Q: What does DD-r²SCAN give for O-site N in rutile GeO2 (in its lowest form at each charge) (remark: not checked against measurements)?
A: The relaxation volume (charge 0) is 2.2 Å³.

Task: estimate the HSE06 (relaxed in HSE06) result for V_O defect in amorphous Ga-Zn oxide, Ga/Zn = 1/5 (mean over sites) (remark: a learned potential made the glass; not checked against measurements).
Answer: lowest single-hop barrier (charge +2, the vacancy moves) 0.78 eV